Computed values

| Crystal | Symmetry | Functional | Theoretical band-gap energy [eV] |
|---|---|---|---|
| LaCdIn | P63/mmc | r²SCAN | 0.00 |